Calculated properties

H_i point defect near the interface of a-SiO2 on a-InGaZnO4, d = 0.6 Å from interface 2 into a-InGaZnO4, bonding: 1 O (q = +1), 1 O (q = -1) by HISS (remark: one site in one model; shallow levels aren't counted; its depth differs with its charge) -> charge state stable throughout the band gap of amorphous InGaZnO4 1 e